Calculated properties

| Crystal | Method | Hf-Cl distance in the transition state (breaking bond) [Å] | Cl-Si distance in the transition state (forming bond) [Å] | Magnitude of the transition state's imaginary frequency (rigid slab) [cm-1] | Net Bader charge on the adsorbate in the transition state [e] | Zero-point correction to the forward barrier [eV] |
|---|---|---|---|---|---|---|
| step HfCl4* + SiH3* → HfCl3* + SiH3Cl* on the Si-terminated (210) facet of HfSi (axes b < c < a) | rev-vdW-DF2 | 3.21 | 3.08 | 73 | -1.22 | 0.01 |